Crystal, Symmetry, Case, Functional, Remark, E_f [eV]
α-AlLiO2, "R-3m, #166", "neutral F_i center, 28-atom supercell under -0.75% (0001) biaxial strain ({111} of the parent cubic lattice), pure-element chemical potentials", r2SCAN+D4, doubtful: it includes the strain energy of another functional's geometry, 2.3